Calculated properties

| crystal | symmetry | system | functional | remark | top zone-centre optical mode [cm-1] |
|---|---|---|---|---|---|
| monoclinic CoAg$_2$Cu | P2/m, no. 10 | - | EAM (force field) | without LO-TO splitting | 232 |
| cubic ordered Al$_{0.75}$Ga$_{0.25}$N | Pm$\bar{3}$m, no. 221 | at 8 GPa | revPBE | without LO-TO splitting | 683 |
| orthorhombic HfSi | Cmmm, no. 65 | on the lattice of TiSi | PBE | without LO-TO splitting | 390 |
| monoclinic IrPtNi$_2$Si$_4$ | Pm, no. 6 | - | MACE-MPA-0 (machine-learned potential) | without LO-TO splitting | 427 |